compound  symmetry  method  conduction-band effective mass [m₀]
CaHf4N6  Cmcm, #63  r²SCAN  0.69
CsK2Ag3P2  R-3m, #166  r2SCAN+rVV10  0.30
La2TiP2N6  R-3m, #166  r²SCAN  1.20
K5AlW6O22  C2, #5  r²SCAN  3.70
ZnSiF6·6H2O  R-3, #148  r2SCAN+rVV10  0.54
Fr2HBr  R-3m, #166  r2SCAN+rVV10  0.46
Cs2HfAt6  Fm-3m, #225  r2SCAN+rVV10  1.20
aluminium oxide  P21/m, #11  r²SCAN  0.51
ScGaI4  C2/m, #12  r2SCAN+rVV10  1.40
Li2CoCrO4  P2/m  r2SCAN+U  1.90
K3ZnF5  I4/mcm  r²SCAN  0.63
Ba5Bi2OTe  P4/mmm, #123  r2SCAN+rVV10  0.28
orthorhombic perovskite neodymium scandate  -  r²SCAN  1.90
C8H20N6NiS2  P-1  r2SCAN+rVV10  4.40
CaCr2(PO4)2  P-1, #2  r2SCAN+U  34.00
gamma-copper(II) pyrovanadate  -  r²SCAN  12.00
Tl5US5  C2/m  r2SCAN+rVV10  3.70
Fr2RbCmF6  Fm-3m, #225  r²SCAN  0.43
Sr2TbCu2GaO7  Ima2, #46  r²SCAN  1.00
Na2TbInCl6  R3, #146  r2SCAN+rVV10  3.50
CsKSiO3  P-1, #2  r²SCAN  0.44
CaCd4F10  I4/mmm  r²SCAN  0.50
AgHIBr  R3m, #160  r2SCAN+rVV10  0.31
V3Cl8  C2/m, #12  r2SCAN+U+rVV10  7.10
Tl3U2NpS6  C2/m, #12  r2SCAN+rVV10  0.40
Mg3MnTe4  P-4m2, #115  r2SCAN+rVV10  2.00
C20H28N6O6  P-1  r2SCAN+rVV10  2.40
iron orthoniobate  Pna21, #33  r2SCAN+U  6.10
KCu3P3O8F6  C2/c  r²SCAN  38.00
NaYZnCl6  P-31c  r2SCAN+rVV10  1.50
C6H8N2O6  P-1, #2  r2SCAN+rVV10  3.50
Ba6Co25S27  P-1, #2  r²SCAN  7.50